formula	system	method	remark	Zn 1s binding energy shift in the initial-state approximation, relative to the Zn mean in the pristine film [eV]	Zn 1s binding energy shift in the initial-state approximation, relative to the same atom without the defect [eV]
amorphous InGaZnO4 of low density (5.53 g/cm³)	Zn atom (bonded to 4 O; to 5 O without the defect; 2.41 Å from the defect) at an O vacancy (charge 0; the missing O was bonded to 2 In and 2 Zn; nearest metals In at 1.6 Å, In at 1.9 Å, Zn at 2.4 Å, Zn at 3.1 Å and Ga at 3.6 Å)	DFT (r2SCAN)	not checked against measurements; a learned potential made the glass; with the core hole its sign may differ	0.18	0.45